| Formula | Symmetry | Method | Remark | Mixing energy relative to MgCd4S5 and MgCd4Se5 in the I-4 structure [meV/atom] |
|---|---|---|---|---|
| MgCd4Se4S | P1 | PBEsol+D3(BJ) | doubtful: it includes the strain energy of another functional's geometry | 0.176 |
| MgCd4Se3S2 | C2 | r2SCAN+D4 | doubtful: it includes the strain energy of another functional's geometry | 0.57 |